DFT results

| crystal | symmetry | case | functional | result |
|---|---|---|---|---|
| plutonium triiodide | Cmcm, orthorhombic | two-dimensional crystal, 2 layers thick | optPBE-vdW | maximum spin magnetic moment on a single atom 5.138 Bohr magnetons |
| Pt9InSn2 | P4/mmm, tetragonal | - | DFT (PBEsol) | density of states within about 0.4 eV of the Fermi energy 0.444 states/eV per atom |